Al<sub>3</sub>Au<sub>2</sub>Ba (110) in C2/m, #12, 12.5 Å film; MS0; work function 3.34 eV
Hf<sub>3</sub>Ir<sub>2</sub>Mn (110) in P4/mmm, #123, 4.6 Å film; DFT (PBEsol); work function 4.02 eV
TiW2NbO8, (010) film, about 10 Å thick (on the ordered crystal's own axes), with Se for the outermost O; optPBE-vdW; work function 4.92 eV
CoRh<sub>2</sub>, (0001) film, about 13 Å thick ({111} on the underlying cubic axes), with Ru for the outermost Rh; DFT (PBEsol); work function 5.36 eV
Ni<sub>2</sub>PtZr<sub>2</sub> (100) in P4/mbm, #127, 3.4 Å film; HSE06 hybrid DFT; work function 4.06 eV
Cu<sub>3</sub>Ni (001) in Pmmn, #59, 12.9 Å film; HSE06 hybrid DFT; work function 4.55 eV
Ta3Ag2, (110) film, about 7 Å thick, with Cd for the outermost Ag; HSE12s; work function 4.61 eV
NbMn4P2 in P42/mnm, (001) surface, 3.6 Å film; HISS; work function 3.95 eV
Ga<sub>6</sub>La<sub>2</sub>Ni (110) in Fm-3m, #225, 12.5 Å film; DFT (PBEsol); work function 3.96 eV
YAl in Pm-3m, (110) surface, 12.6 Å film; r2SCAN meta-GGA; work function 3.51 eV
Ti4N3 in R-3m, (11-20) surface, 4.5 Å film; r2SCAN meta-GGA; work function 3.13 eV
F<sub>3</sub>OOs in Cmcm, #63, sheet, 2 layers; r²SCAN+D3(BJ)-ATM; work function 7.87 eV
Fe3AlSi2 in P4/mmm, (110) surface, 5.8 Å film; r2SCAN meta-GGA (remark: doubtful); work function 4.75 eV
CoTeY<sub>3</sub> (010) in P2<sub>1</sub>/m, #11, 3.9 Å film; vdW-DF-cx; work function 1.89 eV
Au<sub>2</sub>Y<sub>3</sub>Zn (110) in P4/mmm, #123, 7.5 Å film; MGGAC; work function 3.57 eV
Mg<sub>4</sub>NbRh<sub>5</sub> (110) in P4/mmm, #123, 8.8 Å film; HSE12; work function 4.37 eV
Y4CuZn2Ga in R-3m, (11-20) surface, 7.4 Å film; HSE06 hybrid DFT; work function 3.64 eV
AlCuTi (11-20) in P-6m2, #187, 8.4 Å film; r²SCAN+rVV10; work function 4.58 eV
YB4 in P4/mbm, (101) surface, 6.9 Å film; DFT (PBEsol); work function 4.23 eV; vs measured: YB4 (phase not stated): work function = 3.2 eV (1530 to 1890 K, Richardson value, powder cathode on Ta after conditioning, thermionic emission)
Pt8Pd, (110) film, about 12 Å thick ({100} on the underlying cubic axes), with Ru for the outermost Pt; r2SCAN meta-GGA; work function 5.21 eV
Al<sub>12</sub>Re (001) in Im-3, #204, 7.5 Å film; DFT (PBEsol) (remark: doubtful); work function 3.97 eV
Al<sub>2</sub>La<sub>3</sub>Mg (10-10) in P-3m1, #164, 9.3 Å film; r2SCAN meta-GGA; work function 3.20 eV
IrV<sub>3</sub> (110) in Fm-3m, #225, 8.4 Å film; DFT (PBEsol); work function 4.85 eV
La<sub>3</sub>N<sub>6</sub>W<sub>2</sub> (101) in I4/mmm, #139, 3.9 Å film; DFT (PBEsol); work function 2.38 eV